Simulation summary

Formula  Symmetry  Case  Method  Remark  Ionisation energy [eV]
RhPCl2  #156  sheet, 2 layers  vdW-DF2  doubtful  7.53
(11-20)-oriented InGaF6 surface  #148  7.8 Å film  r2SCAN+D3(BJ)-ATM  -  10.07
BiSb2GaSe6  #8  sheet, 3 layers  r2SCAN+rVV10  doubtful  5.72
(100)-oriented Ga3N2P surface  #44  8.5 Å film  LDA  -  5.62
NaYSSe  R3m  (11-20) surface, 6.0 Å film  HSE06  -  5.04
PtSSe  C2/m  sheet, 2 layers  rVV10  -  5.50
HfZr3S8  #10  sheet, 2 layers  PBEsol  -  6.44
TiGeTe6  #12  sheet, 2 layers  rev-vdW-DF2  -  4.97
(11-20)-oriented InGa3AsSb3 surface  #160  4.3 Å film  HSE06  -  5.33
(11-20)-oriented Cs4BeP2 surface  #166  6.0 Å film  r2SCAN+SOC  -  1.56
(101)-oriented Tl2PtCl4Br2 surface  #139  17.1 Å film  r2SCAN  -  6.90
(010)-oriented HgGa2Se2 surface  #12  5.6 Å film  LDA  -  5.26
HfZrS4  -  sheet  PBEsol  -  6.34
(010)-oriented BeCdSe2 surface  #33  11.9 Å film  HSE06  -  6.47
Li2TlAsI6  -  (11-20) film, about 11 Å thick (on the ordered crystal's own axes), with Cl for the outermost I  HSE06  doubtful: a label or description may not fit the structure that was computed  6.56
(11-20)-oriented HCoOCl surface  #186  4.9 Å film  HSE06  -  8.15
MoSSe  #58  sheet, 2 layers  HISS+SOC  -  5.96
(100)-oriented Cd2HgTe3 surface  #31  6.9 Å film  PBEsol  -  5.12
(001)-oriented SnZnO2 surface  #2  4.4 Å film  PBEsol  -  5.37
(001)-oriented MoSi2O6 surface  #15  9.7 Å film  r2SCAN  -  7.19
(11-20)-oriented NiCuF6 surface  #148  4.9 Å film  r2SCAN  -  9.60
AlOCl  -  neutral O vacancy in a sheet, 24-atom cell  HSE06  -  8.62
(10-10)-oriented Rb2AuCl surface  #166  8.1 Å film  PBEsol  -  3.11
CoCl3  -  neutral missing Co atom in a sheet, 32-atom cell  HISS  doubtful  7.93